DFT results

Formula; Case; Theory; Result
gas-phase oxidative addition Ir(C₂H₄)(acac) + CH₃OH → IrH(C₂H₄)(CH₃O)(acac), acac = pentane-2,4-dionate; acac: acetylacetonate; ωB97X-D3(BJ); "Hirshfeld charge of Ir in the first reactant 0.18 e; separation between the O and H atoms of the second reactant's reacting bond 0.96 Å; Mayer bond order of the reacting O-H bond in the second reactant 0.98; net atomic charge of O in the second reactant from Hirshfeld analysis -0.26 e"
gas-phase oxidative addition of HI to IrCl(CO)₃ to form IrHClI(CO)₃; -; ωB97X-D3(BJ); "Hirshfeld charge of Ir in the first reactant 0.00 e; separation between the I and H atoms of the second reactant's reacting bond 1.61 Å; Mayer bond order of the reacting I-H bond in the second reactant 0.99; net atomic charge of I in the second reactant from Hirshfeld analysis -0.06 e"